Computed values

[r²SCAN] Ni7As (space group Fm-3m): total magnetic moment per atom = 0.5 μB/atom
[r²SCAN] Ba3BeO4 (space group R-3c): V/N = 18 Å3/atom
[r²SCAN] Gd2CdSe4 (space group Fd-3m), (100) facet (remark: may be polar): E_surf = 0.6 J m⁻²
[r2SCAN+rVV10] Zn3Te2Se (space group Cc), (13-3) facet: E_surf = 0.5 J m⁻²
[r2SCAN+rVV10] BiGeTe3 (space group R-3), (0001) surface: ionization potential (IP) = 5.2 eV
[r²SCAN] Zr5AlSn3 (space group P63/mcm), (0001) facet: E_surf = 1.7 J m⁻²
[r²SCAN] CuBC4N4 (space group P-43m): total magnetic moment per atom = 0.0 μB/atom
[r²SCAN] Mn3GaN (space group Pm-3m): maximum atomic magnetic moment μ_max = 3.14 Bohr magnetons, magnetisation μ0M = 0.64 T, magnitude of the spin polarisation P at the Fermi energy = 14 %, energy of the lowest non-ferromagnetic order relative to the ferromagnetic state = -108.4 meV per magnetic atom; vs experiment: ordered moment 2.34 μB (cubic, for Mn, 4.2 K)